DFT results

Crystal	System	Functional	Remark	Result
FE PbZr0.5Ti0.5O3 (tetragonal, P4mm, (001) orientation) contacted on both sides by VN(001) electrodes shorted together	17 cation planes thick, ending in (Zr,Ti)O2, ordered alloy, rock-salt VN strained to fit the film, abrupt single-domain model, planes counted from the interface that the polarization points away from	r2SCAN+rVV10	not checked against measurements	DOS(EF) of cation plane 1 0.037 per eV per cation; DOS(EF) of cation plane 2 0.0019 per eV per cation; DOS(EF) of cation plane 3 0.00055 per eV per cation; DOS(EF) of cation plane 4 4.7e-05 per eV per cation; DOS(EF) of cation plane 5 1.7e-05 per eV per cation; DOS(EF) of cation plane 6 7.2e-06 per eV per cation
aniline adsorbed on bare Re(0001)	coverage 0.95 per nm², intact	r2SCAN+rVV10	-	substrate deformation energy E_def,sub 0.14 eV; adsorbate deformation energy 1.31 eV; interaction energy between the deformed adsorbate and the deformed surface -4.52 eV; change in nonlocal dispersion energy on adsorption -0.89 eV